DFT results

Formula, Symmetry, System, Functional, Result
α-Al2O3, R-3c, "complex formed by a zinc-for-aluminum substitution and a magnesium-for-aluminum substitution (ZnAl–MgAl), 0 charge state, S = 1, near-C1 symmetry", PBEsol on HSE06 geometries, total aluminum spin population 0.00 electrons; total magnesium spin population 0.00 electrons; total oxygen spin population 1.83 electrons; total zinc spin population 0.18 electrons
wurtzite AlN, P63mc, "Ni on Al's site, charge 0, spin 3/2, about C3v symmetry", r²SCAN on HSE06 geometries, total aluminum spin population 0.09 electrons; total nitrogen spin population 1.06 electrons; total nickel spin population 1.86 electrons